Calculated properties

Compound; Space group; Case; Theory; Remark; Result
tantalum pentoxide (Ta2O5); Cmmm, #65; -1% biaxial strain in the (001) plane; PBEsol; without LO-TO splitting; top optical phonon 901 cm-1
AuPd2V; P4/mmm, #123; +1.5% uniaxial strain along [100], other dimensions held; r²SCAN; -; "density of states within about 0.2 eV of the Fermi level 0.845 states/eV per atom; mean Fermi velocity 4.231 10⁵ m/s; energy relative to the unstrained cell 3.247 meV/atom; uniaxial stress, positive in tension 4.289 GPa"
Ga2Sc3YN6; P2/m, #10; -; r2SCAN+SOC; -; hole mass (harmonic mean over directions) 0.340 m_e
GaInSc2O6; P-3m1, #164; at 3 GPa; v2-sregTM; -; theoretical smallest direct gap 2.495 eV
SnNiAg2; P4/mmm, #123; on the lattice of Cu2NiSn; WC; -; net moment 0.0 μB/atom
barium nickelate (BaNiO3); P63mc, #186; +3% uniaxial strain along [11-20]; PBEsol; without LO-TO splitting; top optical phonon 638 cm-1
ordered Mg0.5Zn0.5I; P63/mmc, #194; on the lattice of MgHgI2; r²SCAN; -; "mean distance to the nearest neighbour 3.213 Å; mean distance from the Zn site to its 8 nearest neighbours 4.130 Å"
ordered Sn0.125Ge0.25Si0.625; R3m, #160; -; MS2; -; volume 22 Å³/atom